Simulation summary

rev-vdW-DF2 run on a-SiO₂ terminated by OH at an areal density of 4.1 nm⁻², band of the symmetric C-H stretch of CH2 bonded to two C (mixed with the symmetric C-H stretch of CH3 bonded to C; one mode per cell) at the reacting site before the step O-H* + O-Si(nPr)Cl2* → (O)2Si(nPr)Cl* + HCl (earlier: Si(nPr)Cl3 binds at O-H and loses Cl as HCl), cell covering 1.5 square nanometres (remark: not checked against measurements; one small patch, and a learned potential made the glass) finished: per-cell infrared absorption intensity for light polarized normal to the surface = 0.6 km/mol